O3-KCrS2
functional: DFT-HSE06
calculated smallest direct gap: 2.90 eV